Computed values

compound, symmetry, case, method, remark, result
ordered Si2Ge0.5Sn0.5C, Pm, +1.5% biaxial strain parallel to (100), GGA-PBEsol, -, maximum first-shell Sn–neighbour separation r_max 2.226 Å
Y5GaN6, P-6m2, -, MACE-MPA-0+D3(BJ) (machine-learned potential), -, polycrystalline shear modulus in the Voigt-Reuss-Hill approximation 49.57 GPa; Hill-averaged Young's modulus 130.3 GPa; Poisson's ratio ν_H in the Hill approximation 0.314
Hf4CoIr3Sb4, P-43m, -, MACE-MPA-0 (machine-learned potential), -, formation energy from the elements -0.83 eV/atom
ordered In0.4Al0.6P0.6As0.4, R3m, -, GGA-PBEsol, -, electron band mass 0.35 m0
Nb3Mo3Co7, R3m, -, GGA-PBEsol, doubtful: it includes the strain energy of another functional's geometry, formation energy from the elements -0.15 eV/atom
LaRu2P2, I4/mmm, +1.2% biaxial strain parallel to (110), GGA-PBE, -, average DOS within approximately ±0.2 eV of the Fermi level 0.558 states/eV per atom; strain energy 3.789 meV/atom; mean in-plane stress σ_∥ (positive = tensile) 2.965 GPa
Ge3N4, I-43d, -, GGA-PBEsol, -, atomic volume 11.3 Å³ per atom
TaW3S8, Pmm2, -2% biaxial strain parallel to (010), r2SCAN+D3(BJ), -, average DOS within approximately ±0.4 eV of the Fermi level 0.246 states/eV per atom; strain energy 14.28 meV/atom; mean in-plane stress σ_∥ (positive = tensile) -6.415 GPa